Task: estimate the HSE06 on r2SCAN geometries result for an O atom (bonded to 3 Ga; 2.74 Å from the defect) at an O vacancy holding one H (charge -1; as H on metal; the missing O was bonded to 1 In and 2 Ga; nearest metals Ga at 1.9 Å, In at 2.0 Å, Ga at 2.4 Å, Ga at 3.4 Å and Ga at 3.6 Å) in amorphous In-Ga oxide (In:Ga = 1:5) (remark: such values missed their lab check; a learned potential made the glass; metals trap two of the electrons, and in HSE06 such forms are almost never as stable as charge +1).
Answer: ¹⁷O C_Q 6.55 MHz

Task: estimate the rev-vdW-DF2 result for the reaction H2O* → OH* + H* on Ru(10-15) (remark: this method missed its lab check).
Answer: activation barrier relative to the adsorbed reactant 0.50 eV and apparent activation energy relative to the gas-phase reactant -0.34 eV

Task: estimate the r2SCAN result for interstitial C at the metastable form of the coincidence interface of RuAl(110) with O-terminated α-quartz SiO2(0001) (most stable interstitial site, one solute atom per 1.26 nm², matched at 10:6 surface cells, rotated by 0°, SiO₂ strained by 1.1% and -1%) (remark: not checked against measurements; an idealized interface, with no sites tried inside the SiO2; the partner has distorted; the clean interface may be only metastable; the host has moments that may be an artifact; the interface was relaxed in a higher electronic state).
Answer: ΔE for moving the solute from an interstitial site in bulk RuAl to the segregation site (negative = downhill) -1.14 eV

Q: What does r2SCAN+rVV10 give for SiH2Cl2 adsorbed on a free monolayer of WSe2 (coverage 0.66 per nm², intact)?
A: The surface deformation energy is 0.00 eV, the adsorbate contribution to the deformation energy is 0.00 eV, the interaction energy between the deformed adsorbate and the deformed surface is -0.32 eV, the nonlocal dispersion contribution to the adsorption energy is -0.24 eV, the ΔZPE_ads is 0.01 eV and the maximum adsorbate vibrational wavenumber (harmonic approximation) is 2276 cm⁻¹.